Calculated properties

With LAK, we obtain for N incorporated on the O sublattice (NO) in a sheet of CrOCl (25% N-doped) a total spin magnetic moment of the cell of 11 μB and a largest local magnetic moment (spin contribution) of 2.809 μB.
Calculations on neutral interstitial Li (Li_i) in Al2Ti2GeO9 [C2/m] (periodic cell with 56 atoms) with DFT (PBEsol) (remark: doubtful: the cell isn't fully relaxed) yield a total spin magnetic moment of the cell of 1 μB and a largest local magnetic moment (spin contribution) of 0.212 μB.
Calculations on H substituting for O (next to 1 Te) in γ-TeO2 [P212121] (1 in 16) with DFT (r2SCAN) yield a total spin magnetic moment of the cell of 0.999 μB and a largest local magnetic moment (spin contribution) of 0.285 μB.
Calculations on Co incorporated on the Ta sublattice (CoTa) in Zn3Ta2O8 [C2/c] (1-in-4 replacement) with r2SCAN+rVV10 yield a total spin magnetic moment of the cell of 2 μB and a largest local magnetic moment (spin contribution) of 1.223 μB.
Calculations on Sn substituting for Sb (site 3 of 3) in In2Al4As3Sb3 [P3m1] (1 in 12) with DFT (r2SCAN) (remark: doubtful: the moment doesn't fit the electron count, so bands are partly filled on this k-mesh) yield a total spin magnetic moment of the cell of 0.556 μB and a largest local magnetic moment (spin contribution) of 0.090 μB.
Calculations on Ir substituting for Si in Si2CN4 [Aea2] (25% Ir) with rev-vdW-DF2 yield a total spin magnetic moment of the cell of 0.963 μB and a largest local magnetic moment (spin contribution) of 0.463 μB.
Calculations on a neutral Mn-site vacancy (VMn) in CuMn4GaSe8 [I-4m2] (periodic cell with 28 atoms) with HISS yield a total spin magnetic moment of the cell of 25 μB and a largest local magnetic moment (spin contribution) of 4.301 μB.
With DFT (r2SCAN), we obtain for F incorporated on the O sublattice (FO) in Ca4IrO6 [R-3c] (1-in-24 replacement) a total spin magnetic moment of the cell of 3 μB and a largest local magnetic moment (spin contribution) of 0.480 μB.